Calculated properties

orthorhombic ScZr5Cu2Ga2Si7S2 (Pmmn) was studied in LDA, where its net spin moment equals 0.00 μ_B/atom.

Within r2SCAN, La2CuSiI (P63/mmc) is found to have a mean atomic volume of 26.9 Å³/atom.